Task: estimate the PBE result for ordered IrGe0.25Si0.75 [Pm].
Answer: formation energy -0.56 eV/atom

Q: What does PBE give for CrN2Zr [P-6m2] (remark: doubtful)?
A: The mean Fermi velocity is 2.812 10⁵ m/s and the spin polarisation near the Fermi level is 41.59 %.